Relaxed structures from a DFT study of these cases:
- C on O's site with added H near the interface of amorphous HfO2 on amorphous In3GaZn2O8
- C on O's site near the interface of amorphous HfO2 on amorphous In3GaZn2O8

They can include metastable forms and reference structures, such as a clean host or a free molecule. Learned potentials proposed many of the starting structures, and made any amorphous part.

A periodic cell (CGa10Hf40In30O159Zn20, charge +2), relaxed in HSE06:
260
Lattice="11 0 0 0 11 0 0 0 26.6804" pbc="T T T"
O 4.362 5.786 0.333
In 1.716 9.249 0.279
O 5.057 0.014 0.523
Ga 0.821 4.079 0.743
O 3.478 8.292 0.724
In 9.631 1.826 0.943
O 10.5 5.396 0.903
Zn 5.06 1.874 1.097
O 0.41 7.783 1.112
O 7.028 5.314 1.415
Zn 6.902 7.402 1.423
O 7.437 9.677 1.471
O 8.858 7.364 1.562
In 9.619 9.405 1.791
O 0.596 2.594 1.902
O 0.704 10.204 1.918
In 1.887 0.941 1.955
O 1.938 5.069 1.952
In 4.837 9.527 1.968
In 3.655 6.532 2.1
Zn 7.217 0.41 2.308
In 8.894 5.279 2.333
O 3.554 2.151 2.426
Zn 5.922 4.136 2.417
Ga 0.735 6.463 2.398
O 9.244 0.417 2.468
O 6.436 2.285 2.489
O 9.171 3.219 2.742
O 5.375 7.636 2.756
O 3.107 10.411 2.95
Zn 3.017 3.821 3.25
O 2.119 7.351 3.28
O 4.596 5.044 3.434
O 10.497 5.967 3.647
O 5.76 10.71 3.552
In 1.542 9.241 3.731
Zn 4.213 0.865 3.841
Zn 7.77 2.45 3.92
O 10.263 9.106 3.894
In 10.994 3.371 3.967
O 7.903 5.651 4.216
O 0.665 1.297 4.297
In 9.949 0.131 4.506
In 5.75 6.596 4.631
In 9.225 7.397 4.649
O 1.84 3.974 4.745
O 8.008 0.682 4.894
O 7.265 8.1 4.885
In 6.614 9.939 5.309
O 3.489 1.332 5.511
O 7.048 3.106 5.621
O 9.787 3.682 5.611
O 3.831 6.913 5.725
Ga 8.08 4.66 5.811
O 1.844 9.247 5.796
In 1.533 1.174 6.233
In 2.579 5.269 6.173
O 6.303 5.498 6.287
O 4.742 9.708 6.379
O 10.66 0.045 6.528
O 9.888 7.905 6.541
Ga 3.357 8.463 6.584
Zn 5.477 3.593 6.803
Ga 4.274 0.425 6.922
In 7.626 1.454 6.861
Zn 0.272 9.18 6.962
O 7.449 10.4 7.171
O 5.589 1.592 7.409
O 3.791 4.221 7.433
O 8.786 5.282 7.45
O 0.996 5.502 7.452
In 10.554 3.964 7.616
O 2.725 0.335 7.888
O 0.827 2.268 7.915
Ga 9.136 7.022 7.916
O 9.051 2.315 8.024
Zn 6.344 6.084 8.068
O 2.874 8.107 8.373
In 10.287 0.602 8.553
O 6.301 4.125 8.733
O 7.52 7.559 8.688
O 0.461 9.749 8.883
Zn 1.396 6.664 8.963
In 6.996 9.629 9.004
Zn 2.14 2.027 9.333
O 10.388 6.996 9.276
Zn 5.466 1.382 9.428
In 4.295 4.477 9.454
In 2.581 9.913 9.475
O 5.059 10.448 9.525
In 8 3.438 9.636
O 5.227 6.465 9.666
O 8.995 10.053 9.671
O 9.975 4.218 9.817
O 7.303 1.464 9.895
O 3.993 2.492 9.89
O 2.647 5.601 10.217
Ga 10.475 8.777 10.244
O 10.334 1.255 10.508
O 2.253 0.538 10.699
In 3.651 7.347 10.72
Ga 9.734 5.905 10.782
O 1.317 7.91 10.764
In 6.873 7.08 10.908
O 7.91 5.307 11.088
O 6.63 9.1 11.12
In 8.506 0.459 11.234
O 1.668 3.036 11.166
O 9.121 7.663 11.267
O 3.512 9.241 11.44
Ga 5.138 10.16 11.508
In 10.664 3.064 11.575
Zn 0.708 0.371 11.79
In 3.547 1.938 11.928
O 8.553 2.644 11.952
O 10.757 9.671 12.005
In 2.13 4.802 12.134
O 5.386 0.893 12.184
O 10.77 5.212 12.201
O 4.066 4.026 12.254
O 5 6.857 12.383
In 1.254 8.352 12.799
C 7.995 3.125 13.019
O 10.807 1.495 13.104
Zn 7.544 5.064 13.112
In 9.023 8.699 13.058
O 8.122 10.608 13.06
Ga 5.133 5.15 13.247
O 2.573 0.984 13.542
O 2.114 6.464 13.456
O 5.218 9.894 13.63
O 7.333 2.335 13.717
O 7.554 7.348 13.739
Zn 5.711 8.035 13.815
O 1.183 3.893 13.946
O 10.586 7.58 13.919
Hf 6.365 0.505 14.214
Hf 0.132 5.66 14.285
Zn 3.386 10.367 14.29
Zn 9.705 0.667 14.605
O 2.228 8.774 14.635
Hf 1.146 1.987 14.657
O 4.197 5.267 14.987
O 5.069 1.967 15.12
O 9.376 5.264 15.189
O 8.046 0.331 15.445
Hf 3.056 6.976 15.361
O 0.433 10.957 15.382
O 10.314 2.425 15.512
Zn 7.951 6.652 15.489
O 4.847 7.962 15.601
Hf 5.589 3.894 15.826
O 1.285 6.033 15.96
O 2.381 2.346 16.238
O 5.805 10.815 16.194
O 3.076 10.692 16.264
O 7.337 2.794 16.441
O 6.701 5.444 16.426
Hf 9.171 3.682 16.52
Hf 1.327 9.772 16.653
Hf 4.26 1.179 16.87
O 7.629 7.942 16.941
Hf 5.752 8.938 17.144
Hf 7.699 0.879 17.32
O 2.518 7.842 17.302
O 4.542 3.44 17.383
O 10.739 8.212 17.356
O 0.102 4.153 17.552
O 9.416 10.709 17.716
Hf 1.969 3.325 17.904
Hf 0.855 6.575 17.901
O 8.696 4.83 18.111
O 9.211 2.148 18.183
O 5.873 1.266 18.345
Hf 8.997 8.802 18.327
Hf 7.025 6.026 18.366
O 5.317 7.413 18.427
O 1.235 10.702 18.445
O 4.466 9.896 18.501
O 7.161 9.991 18.475
O 3.308 1.879 18.683
O 2.211 5.154 18.791
O 0.841 2.174 19.111
Hf 10.452 0.593 19.231
O 5.978 4.777 19.335
Hf 10.064 3.736 19.431
Hf 3.661 8.161 19.448
Hf 5.195 2.982 19.495
O 10.706 5.899 19.548
O 8.307 7.22 19.486
O 1.524 7.681 19.706
O 10.03 9.448 19.963
Hf 5.864 10.704 20.019
Hf 2.461 0.69 20.116
O 6.797 2.429 20.515
O 4.479 1.036 20.731
O 9.796 1.985 20.674
O 8.662 4.54 20.655
Hf 1.538 5.749 20.742
O 3.62 6.573 20.718
O 2.672 9.719 20.73
O 5.034 9.038 20.901
O 0.587 0.197 20.996
O 0.458 4.002 21.052
Hf 9.287 6.363 21.141
O 4.268 3.697 21.178
Hf 0.673 9.083 21.207
O 7.32 10.614 21.332
O 2.261 1.93 21.73
O 0.12 6.99 21.882
Hf 7.497 3.49 21.983
Hf 0.264 2.141 22.105
O 8.04 7.62 22.099
Hf 4.406 5.498 22.288
O 6.417 5.209 22.389
O 2.257 5.627 22.606
Hf 3.882 9.144 22.625
Hf 4.134 2.151 22.676
Hf 8.195 9.535 22.662
O 1.95 8.573 22.824
O 10.216 9.409 22.782
O 8.871 5.356 23.036
O 4.196 0.039 23.122
O 6.194 2.363 23.234
O 8.914 2.615 23.247
O 4.791 7.388 23.281
O 0.574 0.687 23.716
O 4.045 4.043 23.667
O 0.426 3.258 23.817
Hf 7.276 6.59 23.805
Hf 1.354 6.892 23.874
O 8.615 10.921 24.228
O 7.278 8.65 24.261
Hf 9.719 4.227 24.546
O 3.196 1.817 24.563
Hf 7.534 1.704 24.657
Hf 10.502 10.253 24.696
O 3.741 9.207 24.848
O 6.132 0.204 24.931
O 10.935 5.919 24.911
O 5.761 5.818 24.991
O 2.812 6.327 25.081
O 0.589 8.517 25.244
Hf 4.124 0.121 25.276
Hf 1.165 1.905 25.261
O 8.022 3.52 25.438
O 8.433 6.237 25.459
Hf 3.841 4.351 25.631
Hf 4.505 7.407 25.603
Hf 7.293 9.911 26.082
O 10.851 0.567 26.192
O 10.581 3.124 26.196
O 9.294 9.158 26.207
O 2.152 3.516 26.274
Zn 6.754 4.684 26.297
O 5.258 3.197 26.412
Hf 10.025 7.121 26.367
O 2.381 0.297 26.518
O 7.955 0.975 26.606
O 6.053 8.315 26.559

A periodic cell (CGa10Hf40In30O159Zn20, charge +1, net moment 1 μB), relaxed in HSE06:
260
Lattice="11 0 0 0 11 0 0 0 26.6804" pbc="T T T"
O 4.359 5.779 0.34
In 1.718 9.243 0.277
O 5.062 0.005 0.521
Ga 0.817 4.075 0.748
O 3.475 8.282 0.727
O 10.495 5.389 0.908
In 9.625 1.823 0.955
Zn 5.072 1.863 1.102
O 0.408 7.777 1.111
O 7.031 5.302 1.419
Zn 6.902 7.391 1.427
O 7.435 9.674 1.472
O 8.854 7.354 1.562
In 9.612 9.399 1.792
O 0.591 2.592 1.904
O 0.697 10.204 1.904
In 1.883 0.939 1.954
O 1.938 5.061 1.954
In 4.845 9.513 1.966
In 3.66 6.521 2.114
Zn 7.22 0.403 2.329
In 8.892 5.265 2.345
O 3.555 2.144 2.414
Zn 5.93 4.124 2.426
Ga 0.735 6.456 2.394
O 9.239 0.41 2.475
O 6.437 2.276 2.514
O 9.166 3.206 2.765
O 5.38 7.621 2.753
O 3.107 10.404 2.928
Zn 3.024 3.807 3.256
O 2.115 7.348 3.27
O 4.603 5.028 3.439
O 5.763 10.696 3.546
O 10.495 5.964 3.642
In 1.532 9.24 3.706
Zn 4.218 0.85 3.826
O 10.26 9.098 3.878
Zn 7.764 2.443 3.963
In 0.001 3.365 3.979
O 7.9 5.624 4.229
O 0.655 1.288 4.283
In 9.938 0.117 4.513
In 5.777 6.578 4.642
In 9.232 7.386 4.647
O 1.851 3.98 4.746
O 7.278 8.097 4.834
O 8.002 0.674 4.921
In 6.623 9.923 5.314
O 3.474 1.338 5.478
O 9.826 3.725 5.628
O 7.087 3.092 5.678
O 3.852 6.915 5.659
Ga 8.098 4.661 5.849
O 1.849 9.251 5.754
In 1.529 1.151 6.218
In 2.625 5.274 6.167
O 6.326 5.514 6.328
O 4.731 9.716 6.312
O 10.667 0.013 6.508
O 9.884 7.915 6.525
Ga 3.367 8.458 6.524
Zn 5.509 3.581 6.832
Ga 4.253 0.418 6.88
In 7.608 1.4 6.936
Zn 0.311 9.142 6.961
O 7.448 10.341 7.176
O 5.561 1.563 7.401
O 3.832 4.246 7.443
O 1.065 5.557 7.447
O 8.8 5.309 7.468
In 10.641 4.008 7.605
O 2.727 0.306 7.871
O 0.864 2.268 7.876
Ga 9.115 7.069 7.92
O 9.097 2.296 8.008
Zn 6.4 6.065 8.135
O 2.898 8.085 8.284
In 10.314 0.541 8.53
O 6.337 4.053 8.736
O 7.518 7.607 8.716
O 0.527 9.737 8.847
Zn 1.489 6.724 8.966
In 7.036 9.747 9.098
O 10.415 7.058 9.229
Zn 2.151 1.933 9.306
Zn 5.414 1.305 9.444
In 8.1 3.404 9.544
In 4.324 4.447 9.47
In 2.663 9.82 9.466
O 7.29 1.085 9.632
O 4.941 10.352 9.583
O 10.164 4.274 9.707
O 9.074 10.023 9.72
O 5.312 6.391 9.784
O 3.989 2.466 9.866
Ga 10.526 8.804 10.243
O 2.701 5.613 10.263
O 10.456 1.185 10.455
O 2.326 0.444 10.704
Ga 9.871 5.938 10.691
O 1.307 7.918 10.719
O 8.047 5.344 10.84
In 7.024 7.117 10.947
In 3.818 7.194 10.973
In 8.542 0.621 11.219
O 1.672 2.976 11.153
O 6.618 9.1 11.18
O 9.184 7.66 11.314
O 8.544 2.787 11.516
In 10.638 3.033 11.462
O 3.525 9.081 11.6
Ga 5.103 10.125 11.565
Zn 0.767 0.378 11.809
In 3.523 1.899 11.907
O 10.834 9.682 12.04
O 5.361 0.884 12.126
In 2.077 4.751 12.124
O 4.034 3.99 12.212
O 10.77 5.194 12.195
Zn 7.935 4.381 12.484
O 5.285 6.654 12.551
In 1.331 8.348 12.763
O 10.797 1.543 13.06
In 9.105 8.805 13.064
O 8.2 10.77 13.053
Ga 5.068 4.951 13.349
O 2.23 6.473 13.401
O 2.53 0.972 13.536
O 6.835 2.507 13.668
O 5.182 9.955 13.657
C 6.682 3.814 13.806
O 10.66 7.584 13.894
O 7.614 7.71 13.928
Zn 5.759 8.113 13.872
O 1.229 3.917 13.971
Hf 6.318 0.628 14.231
Hf 0.141 5.686 14.284
Zn 3.358 10.373 14.315
Zn 9.63 0.732 14.482
Hf 1.105 2.004 14.651
O 2.206 8.766 14.67
O 4.238 5.283 15.034
O 9.444 5.304 15.246
O 4.974 1.96 15.268
O 8.002 0.481 15.433
Zn 7.975 6.637 15.422
Hf 3.074 7 15.38
O 0.369 10.971 15.367
O 10.269 2.465 15.462
O 4.844 7.987 15.631
O 1.308 6.05 15.949
Hf 5.586 3.897 15.965
O 5.817 10.81 16.238
O 2.3 2.27 16.273
O 3.041 10.644 16.279
O 6.717 5.489 16.423
Hf 9.165 3.705 16.522
O 7.307 2.828 16.554
Hf 1.255 9.784 16.628
Hf 4.211 1.104 16.94
O 7.627 7.925 17.001
Hf 5.775 8.941 17.163
Hf 7.68 0.89 17.335
O 2.534 7.811 17.345
O 10.743 8.215 17.361
O 4.356 3.475 17.47
O 0.125 4.165 17.554
O 9.405 10.711 17.707
Hf 2.02 3.317 17.914
Hf 0.858 6.556 17.896
O 8.717 4.852 18.122
O 9.234 2.155 18.181
Hf 8.996 8.807 18.335
O 5.856 1.279 18.379
Hf 7.05 6.054 18.358
O 1.208 10.706 18.443
O 5.315 7.427 18.457
O 4.459 9.919 18.51
O 7.165 10.007 18.516
O 3.285 1.827 18.726
O 2.197 5.169 18.82
O 0.846 2.192 19.141
Hf 10.45 0.605 19.222
O 5.985 4.759 19.264
Hf 10.083 3.742 19.428
Hf 3.639 8.167 19.429
Hf 5.167 2.991 19.507
O 8.319 7.23 19.514
O 10.703 5.9 19.563
O 1.5 7.687 19.723
O 10.017 9.463 19.977
Hf 5.857 10.718 20.041
Hf 2.44 0.686 20.157
O 6.777 2.445 20.535
O 9.784 1.992 20.677
O 8.662 4.535 20.658
Hf 1.531 5.758 20.748
O 3.612 6.598 20.734
O 2.658 9.716 20.74
O 4.468 1.044 20.769
O 5.026 9.054 20.911
O 0.568 0.202 21.012
O 0.444 4.012 21.08
Hf 9.286 6.355 21.147
O 4.246 3.715 21.182
Hf 0.658 9.082 21.211
O 7.304 10.63 21.369
O 2.248 1.936 21.763
O 0.109 6.993 21.902
Hf 7.501 3.494 21.989
Hf 0.243 2.148 22.111
O 8.038 7.614 22.114
Hf 4.395 5.509 22.294
O 6.408 5.213 22.382
O 2.253 5.63 22.617
Hf 3.874 9.141 22.624
Hf 4.129 2.156 22.685
Hf 8.188 9.531 22.672
O 1.941 8.575 22.834
O 10.208 9.408 22.795
O 8.856 5.343 23.047
O 4.177 0.036 23.135
O 6.19 2.371 23.249
O 8.919 2.607 23.256
O 4.789 7.39 23.292
O 0.565 0.687 23.726
O 4.041 4.049 23.674
O 0.421 3.259 23.831
Hf 7.268 6.587 23.808
Hf 1.347 6.894 23.879
O 8.608 10.916 24.241
O 7.27 8.647 24.271
O 3.196 1.823 24.576
Hf 9.715 4.224 24.555
Hf 7.53 1.702 24.66
Hf 10.496 10.252 24.703
O 6.127 0.203 24.93
O 10.927 5.918 24.916
O 3.733 9.203 24.859
O 5.754 5.812 24.996
O 2.804 6.326 25.09
O 0.583 8.517 25.25
Hf 4.119 0.118 25.278
Hf 1.159 1.903 25.267
O 8.017 3.517 25.444
O 8.424 6.236 25.465
Hf 3.838 4.346 25.637
Hf 4.498 7.403 25.61
Hf 7.284 9.911 26.088
O 10.844 0.568 26.2
O 10.573 3.12 26.205
O 9.287 9.154 26.213
O 2.146 3.515 26.277
Zn 6.749 4.681 26.301
O 5.257 3.193 26.421
Hf 10.016 7.118 26.373
O 2.376 0.294 26.517
O 7.947 0.976 26.613
O 6.048 8.31 26.566

A periodic cell (CGa10Hf40In30O159Zn20, charge +1, net moment 1 μB), relaxed in HSE06:
260
Lattice="11 0 0 0 11 0 0 0 26.6804" pbc="T T T"
O 4.357 5.778 0.344
In 1.721 9.25 0.285
O 5.05 0.023 0.538
O 3.475 8.287 0.739
Ga 0.829 4.081 0.752
O 10.508 5.399 0.918
In 9.636 1.83 0.957
Zn 5.065 1.89 1.088
O 0.402 7.794 1.131
O 7.016 5.314 1.424
Zn 6.906 7.407 1.428
O 7.451 9.665 1.466
O 8.86 7.357 1.584
In 9.623 9.408 1.8
O 0.587 2.602 1.908
O 0.712 10.216 1.922
In 1.89 0.954 1.964
O 1.934 5.061 1.979
In 4.847 9.524 1.975
In 3.654 6.522 2.113
Zn 7.224 0.426 2.256
In 8.882 5.277 2.334
O 3.548 2.179 2.393
Zn 5.921 4.14 2.444
Ga 0.731 6.461 2.402
O 9.24 0.42 2.488
O 6.415 2.288 2.525
O 9.15 3.219 2.744
O 5.375 7.63 2.757
O 3.123 10.425 2.952
Zn 3.015 3.811 3.302
O 2.114 7.349 3.282
O 4.588 5.042 3.454
O 5.806 10.717 3.529
O 10.499 5.941 3.656
In 1.551 9.248 3.719
Zn 4.278 0.894 3.776
O 10.273 9.11 3.888
Zn 7.767 2.435 3.959
In 10.973 3.414 3.96
O 7.891 5.652 4.22
O 0.653 1.331 4.276
In 9.962 0.133 4.525
In 5.765 6.608 4.635
In 9.233 7.397 4.644
O 1.824 3.968 4.794
O 7.278 8.116 4.861
O 8.037 0.702 4.961
In 6.672 9.966 5.317
O 3.506 1.471 5.394
O 9.75 3.665 5.604
O 7.045 3.101 5.659
O 3.85 6.929 5.699
Ga 8.046 4.674 5.83
O 1.854 9.215 5.772
In 1.543 1.341 6.181
In 2.579 5.313 6.202
O 4.735 9.801 6.224
O 6.285 5.516 6.305
O 10.71 0.068 6.523
O 9.85 7.974 6.52
Ga 3.416 8.511 6.503
Ga 4.272 0.511 6.764
Zn 5.446 3.599 6.79
In 7.624 1.461 6.955
Zn 0.316 9.155 6.968
O 7.439 10.404 7.217
O 5.569 1.599 7.399
O 8.778 5.344 7.427
O 0.949 5.543 7.396
O 3.778 4.251 7.453
In 10.52 3.999 7.584
O 2.741 0.46 7.749
O 0.834 2.334 7.899
Ga 9.014 7.122 7.878
O 9.062 2.397 8.111
Zn 6.321 6.088 8.109
O 3.083 8.27 8.315
In 10.343 0.569 8.528
O 7.41 7.635 8.647
O 6.284 4.074 8.681
O 0.588 9.75 8.858
In 7.041 9.729 9.123
O 10.221 7.141 9.247
Zn 0.988 6.036 9.256
In 2.711 10.086 9.314
Zn 5.389 1.266 9.42
Zn 2.092 2.109 9.37
In 4.343 4.413 9.494
O 4.906 10.364 9.581
O 7.274 1.149 9.683
In 7.902 3.34 9.656
O 5.198 6.405 9.74
O 9.102 10.054 9.71
O 10.532 4.538 9.792
O 3.986 2.443 9.865
O 2.656 5.457 10.226
In 3.427 7.388 10.21
Ga 10.556 8.793 10.193
O 10.523 1.235 10.432
O 2.316 0.528 10.692
O 1.197 7.596 10.714
O 7.939 5.263 10.763
Ga 9.689 5.98 10.769
In 6.862 7.05 10.993
O 6.572 9.086 11.133
In 8.603 0.646 11.22
O 1.744 3.035 11.235
O 9.006 7.629 11.386
O 8.636 2.791 11.505
In 10.712 3.091 11.481
O 3.425 8.991 11.517
Ga 5.04 10.035 11.584
Zn 0.771 0.356 11.801
In 3.581 1.873 11.923
O 10.917 9.606 11.948
O 5.366 0.813 12.118
O 4.237 3.956 12.179
In 2.342 4.752 12.226
O 10.239 5.085 12.428
Zn 8.291 4.417 12.653
O 5.596 6.609 12.66
In 1.454 8.3 12.693
O 10.819 1.518 13.044
O 8.264 10.768 13.028
In 9.167 8.8 13.084
Ga 5.288 4.931 13.328
O 2.201 6.423 13.447
O 2.553 0.961 13.537
O 6.925 2.45 13.623
O 5.159 9.903 13.633
C 6.86 3.761 13.795
O 10.745 7.574 13.84
O 1.237 3.919 13.897
Zn 5.826 8.087 13.926
Hf 6.34 0.596 14.199
O 7.705 7.99 14.225
Hf 0.14 5.68 14.291
Zn 3.369 10.356 14.339
Zn 9.632 0.749 14.477
Hf 1.117 1.998 14.636
O 2.245 8.733 14.662
O 4.3 5.255 14.973
O 5.014 1.948 15.224
O 8.013 0.462 15.426
O 10.277 2.507 15.421
O 9.505 5.384 15.388
Hf 3.1 6.965 15.382
O 0.392 10.988 15.369
Zn 8.032 6.676 15.493
O 4.854 7.96 15.663
Hf 5.627 3.887 15.933
O 1.353 5.999 15.977
O 2.314 2.303 16.247
O 5.82 10.791 16.226
O 3.044 10.659 16.29
O 6.757 5.466 16.433
Hf 9.168 3.709 16.538
O 7.326 2.804 16.561
Hf 1.27 9.777 16.627
Hf 4.245 1.119 16.918
O 7.617 7.89 17.095
Hf 5.785 8.928 17.178
Hf 7.696 0.871 17.328
O 2.536 7.811 17.349
O 4.415 3.444 17.444
O 10.745 8.199 17.365
O 0.122 4.138 17.574
O 9.422 10.688 17.706
Hf 2.014 3.309 17.91
Hf 0.868 6.549 17.895
O 9.255 2.131 18.178
O 8.705 4.81 18.169
O 5.868 1.266 18.373
Hf 7.057 6.043 18.379
Hf 9.007 8.794 18.358
O 1.216 10.686 18.444
O 5.309 7.41 18.47
O 4.472 9.905 18.519
O 7.181 10.009 18.526
O 3.295 1.824 18.707
O 2.209 5.151 18.823
O 0.861 2.17 19.145
Hf 10.458 0.588 19.223
O 5.978 4.76 19.298
Hf 10.086 3.723 19.442
Hf 3.644 8.159 19.43
Hf 5.178 2.983 19.499
O 8.332 7.208 19.543
O 10.714 5.885 19.572
O 1.505 7.678 19.73
O 10.021 9.458 19.997
Hf 5.868 10.714 20.043
Hf 2.452 0.679 20.143
O 6.783 2.428 20.537
O 9.795 1.973 20.684
O 8.685 4.517 20.696
Hf 1.54 5.746 20.749
O 3.615 6.59 20.737
O 2.668 9.71 20.744
O 4.473 1.039 20.763
O 5.037 9.049 20.919
O 0.584 0.191 21.013
O 0.461 3.995 21.086
O 4.257 3.704 21.184
Hf 9.298 6.345 21.164
Hf 0.672 9.076 21.216
O 7.31 10.626 21.379
O 2.259 1.923 21.759
O 0.12 6.986 21.913
Hf 7.494 3.482 21.993
Hf 0.261 2.135 22.108
O 8.05 7.612 22.129
Hf 4.403 5.502 22.288
O 6.416 5.208 22.393
O 2.261 5.625 22.621
Hf 3.884 9.14 22.625
Hf 4.133 2.15 22.683
Hf 8.197 9.53 22.679
O 1.949 8.573 22.842
O 10.217 9.409 22.806
O 4.191 0.033 23.14
O 8.862 5.351 23.073
O 6.191 2.363 23.262
O 8.91 2.604 23.269
O 4.793 7.386 23.299
O 0.577 0.681 23.734
O 4.045 4.045 23.671
O 0.424 3.249 23.831
Hf 7.273 6.586 23.817
Hf 1.351 6.89 23.877
O 7.274 8.648 24.278
O 8.61 10.914 24.261
O 3.199 1.82 24.578
Hf 9.725 4.214 24.556
Hf 7.528 1.706 24.677
Hf 10.505 10.251 24.708
O 6.131 0.201 24.949
O 10.93 5.917 24.923
O 3.736 9.204 24.867
O 5.755 5.812 25.003
O 2.807 6.324 25.094
Hf 4.123 0.118 25.284
Hf 1.167 1.903 25.272
O 0.591 8.514 25.26
O 8.033 3.516 25.467
O 8.419 6.254 25.489
Hf 3.846 4.348 25.631
Hf 4.498 7.403 25.611
Hf 7.297 9.9 26.082
O 10.845 0.571 26.207
O 10.588 3.127 26.21
O 9.3 9.153 26.22
O 2.156 3.518 26.283
Zn 6.758 4.687 26.305
O 5.275 3.192 26.394
Hf 10.026 7.119 26.376
O 2.376 0.297 26.522
O 7.942 0.977 26.642
O 6.045 8.317 26.57
